La2Ca3 (R-3m, rhombohedral) | HISS | calculated band gap: 0.00 eV
KTlI2 (R-3m), (11-20) surface, 4.9 Å film | DFT-HSE06 | calculated smallest direct gap: 4.260 eV
PdKCsH4 (I-4m2, tetragonal), (100) slab, film 12.1 angstroms in thickness | DFT-r2SCAN | electron affinity: 1.56 eV
NbTa4 (I4/m, tetragonal), neutral Ta-on-Nb antisite defect (Ta_{Nb}), 25-atom supercell, Nb-rich conditions | r²SCAN+SOC (remark: doubtful: it includes the strain energy of another functional's geometry) | defect formation energy: 0.03 eV
Ta8AgAu3 (P1) | DFT-r2SCAN | density of states within about 0.4 eV of the Fermi level: 0.756 states/eV per atom | energy of mixing from Ta2Au and Ta2Ag in the C2/m structure: -1.785 meV/atom
hexagonal-diamond Ge (P63/mmc, hexagonal), substitutional Au (Au_{Ge}), sublattice concentration 1/48 | r²SCAN+rVV10+SOC (remark: doubtful: it includes the strain energy of another functional's geometry) | substitution energy: 1.21 eV
ZnMoZrHf (P4mm, tetragonal), (110) slab, film 11.9 angstroms in thickness | DFT-HSE06 | density of states within about 0.2 eV of the Fermi level: 0.788 states/eV per atom
Pt8Sn (I4/mmm) | DFT-PBEsol | energy of formation: -0.17 eV per atom
Ta4HfSi3 (I4/mcm, tetragonal), (101) slab, film 6.8 angstroms in thickness | optB88-vdW | density of states within about 0.2 eV of the Fermi level: 0.719 states/eV per atom
GaCu2Y3Mg3 (P-62m, hexagonal), (10-10) slab, film 6.4 angstroms in thickness | r²SCAN+D3(BJ)-ATM | surface energy: 1.43 J/m²
V4Pd3AuNi16 (P-43m) | DFT-PBEsol | energy of formation: -0.12 eV per atom
MgCoAs (Pnma), (010) surface, 5.9 Å film | PBEsol+DMFT | largest lasting moment of a d shell in the paramagnet: 0.407 μB | largest instantaneous moment of a d shell: 1.408 μB | mass enhancement of the quasiparticles: 1.572